Calculated properties

crystal; space group; system; method; result; experimental value
Hf4Ag3; I4/mmm; -; DFT (r2SCAN); "density 12.39 g/cm3; E_hull (compound itself excluded from the hull) 18 meV atom⁻¹; cohesive energy (E_coh) 4.96 eV per atom; total density of states (TDOS) at EF 0.52 per eV per atom"; -
cubic Cl6 Fe1 K2; Fm-3m, cubic; -; DFT (PBE); "site magnetic moment (max.) 1.82 Bohr magnetons; saturation magnetic polarisation Js 0.10 T; absolute spin polarisation at the Fermi level 100 %; FM stabilisation energy against the most favourable competing order 4 meV per magnetic atom"; -
MnRh2N; I4/mmm; -; DFT (PBE); cell volume per atom 12 A^3/atom; -
tetragonal Fe1 Rb1 Se2; I-42d, tetragonal; -; r2SCAN+rVV10; "site magnetic moment (max.) 3.44 Bohr magnetons; saturation magnetic polarisation Js 0.00 T"; Fe1 Rb1 Se2 (C2/c): ordered moment = 2.66 μB (for Fe, moment perpendicular to chain)
monoclinic Cl6 Mo3 Te6 W2; Cm, monoclinic; -; r2SCAN+rVV10; cell volume per atom 25 A^3/atom; -
triclinic chlorine trifluoride; P1, triclinic; -; hybrid DFT (HSE06); calculated band gap Eg 4.7 eV; -
rhombohedral Ag1 Au1 Pt2; R-3m, rhombohedral; -; r2SCAN+rVV10; "density 18.10 g/cm3; cohesive energy (E_coh) 4.83 eV per atom; total density of states (TDOS) at EF 0.408 per eV per atom"; -
orthorhombic Cs1 F4 Ni1; Pmma, orthorhombic; -; r2SCAN+U; cell volume per atom 15 A^3/atom; -
tetragonal Br1 Mg2 N1; P4/nmm, tetragonal; -; DFT (r2SCAN); total magnetic moment per atom 0.0 μB per atom; -
tetragonal sodium rhenate(VII); I41/amd, tetragonal; -; DFT (r2SCAN); total magnetic moment per atom 0.0 μB per atom; -
tetragonal Cr1 Ni6 Si1; P4/mmm, tetragonal; spin-restricted; DFT (r2SCAN); "shear modulus of elasticity 93 GPa; modulus of elasticity 247 GPa"; -
trigonal Br7 S1 Sc3; P3m1, trigonal; -; G₀W₀@r2SCAN; calculated smallest vertical QP gap minus fundamental QP gap (G₀W₀ without e–h interaction) 0.02 eV; -